formula	space group	method	formation enthalpy [eV atom⁻¹]
tetragonal Ag$_2$AuZn	I4/mmm	r2SCAN	-0.1